Computed values

[derived from the filling of voids (a learned potential's choice of filling)] MnVO3(AsO4) (P1), element: Mg: capacity on filling it with Mg = 169 mAh/g